third transition state in the aqueous cleavage of the Si-O bond of Si(OSiH3)(OH)2-OSiH3 (a cluster model of SiO2) by water (helped by H2PO4⁻), 3 further explicit waters, etchant at 1 mol/L, associative path; at this point: Si-O breaks and H transfer; B3LYP-D4/C-PCM; Si-O distance (bond to the leaving group) 1.869 Å; magnitude of the imaginary frequency 557 cm-1
the second transition state in the aqueous cleavage of the Si-O bond of Si(OH)3-OSiH3 (a cluster model of SiO2) by H2F3⁻, 3 further explicit waters, etchant at 1 mol/L, associative path; at this point: H transfer; B3LYP-D4/C-PCM; Si-O distance (bond to the leaving group) 1.663 Å; magnitude of the imaginary frequency 548 cm-1